Simulation summary

| crystal | space group | theory | permittivity at 633 nm (ε1) | permittivity at 633 nm (ε2) |
|---|---|---|---|---|
| Co4 Sc3 Zr1 | P4/mmm | r²SCAN | 9.4 | 17 |
| La1 Mg1 Pt4 | F-43m | r²SCAN | 0.86 | 20 |
| As1 Ce1 Gd1 | I4/mmm | r²SCAN | 3.0 | 14 |
| As1 Bi1 C2 Hf4 | P-6m2 | r²SCAN | -3.1 | 17 |
| HfTiGe4 | Amm2 | r²SCAN | 9.8 | 29 |
| Ca5RhAg4 | P4/mmm | r²SCAN | -9.1 | 8.2 |
| Sc6AlTe2 | P-62m | r²SCAN | -1.5 | 16 |
| Mg1 Pd3 Sc2 | P-3m1 | r²SCAN | -4.3 | 4.5 |
| Pd4Ag | Immm | r²SCAN | -13 | 18 |
| Au1 Bi1 | Fm-3m | r²SCAN+rVV10 | -27 | 31 |
| Sc8C3NS4 | R-3m | r²SCAN | 13 | 5.6 |
| LaAu2Al | R-3m | r²SCAN | -3.5 | 7.6 |
| Ag2 La1 Mg9 | I4_1/amd | r²SCAN | -16 | 16 |
| Y2Zn5Ga3 | P-4m2 | r²SCAN | -2.1 | 22 |
| Cu1 In1 Ir1 Mg1 | F-43m | r²SCAN | -6.8 | 9.6 |
| Sc3Pt | Pnma | r²SCAN | -1.6 | 20 |
| Al6 La1 Pd1 | P4/mmm | r²SCAN | 1.5 | 26 |
| B2 Ga1 Hf2 Ru5 | P4/mbm | r²SCAN | 10 | 15 |
| Al1 Cu1 Hf1 Pd1 | P-6m2 | r²SCAN | 5.0 | 14 |
| Ag4 Ga3 Sr2 Zn1 | P-4m2 | r²SCAN | -16 | 13 |
| Sc4TaRh5 | P4/mmm | r²SCAN | -3.9 | 11 |
| Ag4 Sb1 Se1 | P4/mmm | r²SCAN | 1.7 | 12 |
| Fe6 Sc1 Sn6 | P6/mmm | r²SCAN | 5.0 | 24 |
| F12 Na1 Rb4 Zn3 | Im-3m | r²SCAN | 1.9 | 0.13 |